r2SCAN+rVV10 run on gold (111) surface, bare before adsorption, with 1.1 × 10¹⁴ F atoms/cm² adsorbed, 0.87 nm^2 surface supercell (remark: from a provisional projection) finished: mean ICOHP of the intact Au–Au back bonds before modification, for surface Au bonded to 1 F of the added atoms = -0.68 eV, ⟨ICOHP⟩ of intact Au–Au backbonds, after modification, surface Au with 1 added F = -0.63 eV